r²SCAN+rVV10 predicts that a free-standing (101) film of 6 cation layers cut from tetragonal (P42/nmc) Hf0.5Zr0.5O2 (indexed on a 3.6 × 3.6 × 5.2 Å cell, Hf and Zr in alternate planes, with 2 H2O taken up on each face, doped with 2 N for O and 1 O vacancy per 45 Å² cell, dopants in the second cation layer at the face with the higher vacuum level before doping) (remark: not checked against measurements; includes a lasting rearrangement of the host; sensitive to the arrangement of H; the k-mesh can miss a band edge) has an ionization potential, face with the higher vacuum level before doping of 5.49 eV, an IE at the face with the lower vacuum level in the undoped film of 6.29 eV, a χ at the face whose vacuum level was higher before doping of 1.79 eV, an electron affinity at the face with the lower vacuum level before doping of 2.60 eV and a calculated energy band gap (counting any surface states) of 3.69 eV.
r²SCAN+rVV10 gives a freestanding (001)-oriented antipolar Pbca ZrO2 thin film with a thickness of 6 cation layers (indexed on a 10.1 × 5.3 × 5.1 Å cell, bare, doped with 2 Al for Zr and 1 O vacancy per 53 Å² cell, dopants in the middle layers) (remark: not checked against measurements; the doped film is only metastable; the k-mesh can miss a band edge) an ionization energy (IE) on the side with the higher vacuum energy of 7.10 eV, an ionization energy of the surface with the lower vacuum level of 6.76 eV, a χ (face with higher E_vac) of 3.49 eV, an electron affinity (EA) on the lower-vacuum-level side of 3.15 eV and a calculated energy band gap (counting any surface states) of 3.61 eV.
one-shot HSE06 on r²SCAN+rVV10 orbitals and geometries predicts that an isolated HfO2(011) slab of 5 cation layers cleaved from the bulk polar orthorhombic Pmn21 phase (indexed on a 3.4 × 5.1 × 3.8 Å cell, at -1.5% biaxial strain, bare, faces named by its polarization as cut) (remark: not checked against measurements; the film left that phase as it relaxed, and what it became depends on the search; the k-mesh can miss a band edge) has an ionisation energy E_I on the P+ side of 7.77 eV, an IP on the negative side of the polarization of 7.77 eV, an electron affinity of the positive polar surface of 2.08 eV, an E_vac − E_CBM at the negative polar face of 2.08 eV and a calculated energy band gap (counting any surface states) of 5.69 eV.
HSE06 on r²SCAN+rVV10 geometries gives a polar o-phase (Pca21) ZrO2 (101) film with 8 layers of metal ions and vacuum on both sides (polar axis c, with 1 × (O replaced by NH) on each face per 37 Å² cell) (remark: not checked against measurements; it may have no barrier to the lower form; sensitive to the arrangement of H; only metastable; the k-mesh can miss a band edge) an ionisation energy E_I on the P+ side of 5.13 eV, an E_vac − E_CBM at the negative polar face of 3.14 eV and a calculated energy band gap (counting any surface states) of 3.70 eV.
one-shot HSE06 on r²SCAN+rVV10 orbitals and geometries gives an isolated slab with 6 metal-atom layers built from bulk P21/c Hf0.5Zr0.5O2 in the (001) orientation (Hf and Zr in alternate planes, 2×1 cell, bare, doped with 2 La for Hf and 1 O vacancy per 53 Å² cell, dopants in the outermost cation layer at the face with the lower vacuum level before doping) (remark: not checked against measurements; includes a lasting rearrangement of the host; the k-mesh can miss a band edge) an ionization potential, face with the higher vacuum level before doping of 8.86 eV, an IE at the face with the lower vacuum level in the undoped film of 6.73 eV, a χ at the face whose vacuum level was higher before doping of 3.39 eV, an electron affinity at the face with the lower vacuum level before doping of 1.26 eV and a calculated energy band gap (counting any surface states) of 5.46 eV.
r²SCAN+rVV10 gives an isolated slab with 6 metal-atom layers built from bulk P21/c Hf0.5Zr0.5O2 in the (-111) orientation (Hf and Zr in alternate planes, bare, doped with 1 Ce for Hf per 44 Å² cell, dopants in the outermost cation layer) (remark: not checked against measurements; the k-mesh can miss a band edge) an ionisation potential of the dopant-side surface of 6.39 eV, an ionization potential on the side away from the dopants of 6.84 eV, a surface electron affinity on the side of the slab closer to the dopants of 4.21 eV, an E_vac − E_CBM at the far surface of 4.65 eV and a calculated energy band gap (counting any surface states) of 2.18 eV.
one-shot HSE06 on r²SCAN+rVV10 orbitals and geometries predicts that an isolated slab with 6 metal-atom layers built from bulk P21/c ZrO2 in the (-111) orientation (with 2 H2O taken up on each face, doped with 2 Y for Zr and 1 O vacancy per 44 Å² cell, dopants in the second cation layer) (remark: not checked against measurements; sensitive to the arrangement of H; the k-mesh can miss a band edge) has an ionisation potential of the dopant-side surface of 6.96 eV, an ionization potential on the side away from the dopants of 7.35 eV, a surface electron affinity on the side of the slab closer to the dopants of 1.52 eV, an E_vac − E_CBM at the far surface of 1.91 eV and a calculated energy band gap (counting any surface states) of 5.44 eV.
r²SCAN+rVV10 predicts that a freestanding (100)-oriented rutile SnO2 (P42/mnm) film 6 cation layers thick (2×1 cell, with 1 × (O added as a peroxide) on each face per 30 Å² cell) (remark: not checked against measurements; the k-mesh can miss a band edge) has an ionisation energy I (mean of top and bottom faces) of 8.02 eV, an EA (average of both surfaces) of 7.03 eV and a calculated energy band gap (counting any surface states) of 0.99 eV.